DFT results

Formula & Symmetry & System & Functional & Result \\
\hline
cubic lead(II) zirconate & - & - & LDA & theoretical bandgap 2.24 eV \\
ordered Hf$_{0.25}$Zr$_{0.75}$O$_2$ & P-4m2 & -0.8% uniaxial deformation along [001] & GW (G0W0@PBE) & theoretical smallest direct gap 5.666 eV \\
W2Mo5 & C2/m & -1% uniaxial strain along [001] & EAM (force field) & atomic volume 15.7 Å³/atom \\
K2TaNbS6 & P4/mmm & - & r2SCAN+rVV10 & theoretical bandgap 0.00 eV \\
CsS$_2$O$_6$ & Fd-3m & - & PBE & N(E) within ~0.4 eV of E$_F$ 0.063 states/eV per atom \\
Ta$_3$W$_2$Ru$_5$ & P2/m & (001)-plane biaxial strain: -1% & MACE-MPA-0 (machine-learned potential) & E$_{strained}$ − E$_{unstrained}$ 4.548 meV/atom; mean in-plane stress σ$_∥$ (positive = tensile) -4.702 GPa \\
ordered Sn$_{0.5}$Si$_{0.5}$O$_2$ & C2 & - & HSE06@PBE & theoretical smallest direct gap 4.141 eV \\
ordered W$_{0.5}$Mo$_{0.5}$Co$_3$ & P-6m2 & - & r2SCAN+rVV10 & magnetization M 0.45 μB/atom \\
ordered Ga$_{0.5}$Al$_{0.5}$N & P3m1 & (0001)-plane biaxial strain: +2.25% & HSE06@PBE & theoretical bandgap 3.66 eV \\
MoWS$_3$Se & P3m1 & - & PBE+D3(BJ) & ΔE$_f$ -0.90 eV atom⁻¹ \\
Ta$_6$Mo & C2/m & +2% uniaxial deformation along [010] & PBEsol & longest Mo bond length in the first coordination shell 2.789 Å; average strain perpendicular to the loading direction -0.690 % \\
GeSi2O6 & C222 & - & HSE06@PBE & theoretical bandgap 6.42 eV \\